Calculated properties

- Sn$_2$GeSeTe$_2$ [P3m1, #156], +1.5% shear strain between [1-100] and [0001]: DFT-PBE average nearest-neighbor distance 2.931 Å, minimum distance from Sn to its nearest neighbors 2.879 Å, maximum distance from Sn to its first-shell neighbors 3.414 Å
- RhAl$_2$ [P4/mmm, #123]: revPBE compression modulus 122 GPa